We ran r²SCAN on tetragonal Ag1 Cu2 Pd9 (P4/mmm) and found that its average Bader volume of Pd is 15.3 Å³, its average Bader volume of Cu is 11.2 Å³ and its average Bader volume of Ag is 14.7 Å³. When monoclinic Se4 Te1 Zr1 (P2/m) is calculated with r2SCAN+rVV10, the rigidity modulus is 20.4 GPa, the Young's modulus E is 50.4 GPa, the Poisson's ratio is 0.23, the density is 5.49 g/cm³, the hydrostatic bulk modulus is 25.9 GPa and the elastic anisotropy index Aᵁ is 3.4. When BaHgSe2 (Pmc21) is calculated with r2SCAN+rVV10, the hole mass parallel to the c-axis is 0.63 m₀, the hole effective mass along the a axis is 2.2 m₀ and the m*h,b is 3.3 m₀. When Hf3Ag5 (P4/mmm) is calculated with r²SCAN, the volume is 19.0 A^3/atom.